Calculated properties

Mo (molybdenum) (space group Im-3m), C-O interstitial pair, 108-site supercell by r²SCAN -> C–O interatomic distance (most energetically favourable geometry identified) 2.90 Å
ZrO2, o-phase, Pbca, antipolar, clamped to the polar phase's (101) plane at +1% biaxial strain, in its own lowest orientation by HSE06 on r²SCAN+rVV10 geometries (remark: not checked against measurements) -> calculated VBM–CBM gap 5.4 eV
m-hafnium dioxide, oxygen divacancy, on the O site with 4 Hf neighbours at a mean 2.20 Å and the O site with 3 Hf neighbours at a mean 2.08 Å, net spin 1 μB at charge +1 and 0 μB at charge 0 by HSE06 (remark: such barriers missed their lab check, and real ones can be far lower) -> classical electron-capture energy barrier from the crossing of the configuration-coordinate curves, initial charge +1 0.25 eV, Marcus barrier for electron capture in charge state +1 0.20 eV
beta-Ga2O3 (space group C2/m), Be on Ga's site next to a vacancy of O, charge -1, at a 6-fold site of Ga and a 3-fold site of O, C1 but nearly Cs symmetry, local vibrational mode: the 2nd highest of 2 by PBEsol at r²SCAN's lattice (remark: its lab check passed, but had no case like this) -> harmonic vibrational frequency 851 cm-1
gaseous Sn(GeH3)Cl3, name: trichloro(germyl)tin by binary-encounter-Bethe (BEB) theory on Hartree-Fock orbitals with an ωB97M-V threshold (remark: this method missed its lab check) -> peak electron-impact TICS 16.6 Å²
amorphous SiOCN with 11% H (modelled as Si40O40N18C10H14), reaction Si-O + H2S → Si-SH + H-O of one molecule with one Si-O bond, at one 1.63 Å bond picked for a low transition state, with the attacked Si bonded to 4 O, and the leaving O to 2 Si at an angle of 144° to the bond by rev-vdW-DF2 on r²SCAN+rVV10 geometries (remark: barely checked against measurements; the glass is a bond-switching model; probably about 0.2 eV too low, to judge by coupled cluster on molecules) -> reaction barrier measured from the free molecule and the empty glass 0.86 eV, E_TS − E(lowest state of the molecule beside the bond) 1.49 eV
NiSi2 (nickel disilicide) (space group Fm-3m), Cu randomly substituted for Si, 2.9 per 100 lattice sites, or 4% of the Si sites by PBEsol -> typical nearest-neighbor distance d(Cu–Cu) 3.59 Å, typical interatomic distance from copper to the closest nickel atom 2.45 Å, typical interatomic distance from copper to the closest silicon atom 2.56 Å, typical nearest-neighbor distance d(Ni–Ni) 3.71 Å, typical interatomic distance from nickel to the closest silicon atom 2.31 Å, typical nearest-neighbor distance d(Si–Si) 2.66 Å
α-cristobalite SiO2(101) slab bearing 4.9 single silanols (≡Si-OH) per square nanometer of surface, band of the Si-O stretch of OH bonded to Si (mixed with the motion of the slab's own bonds; bend of OH bonded to Si; the higher in wavenumber of 2 such; 6 modes per cell) at the reacting site after the step Hf-O-H* + HfCl4 → Hf-O-HfCl3* + HCl (earlier: HfCl4 binds at O-H and loses Cl as HCl, then H2O replaces the grafted group's Cl with OH, releasing HCl (three times)), 1.6 nm² cell by PBEsol (remark: not checked against measurements; the product may have lower forms) -> infrared band strength per cell for out-of-plane polarisation 100 km/mol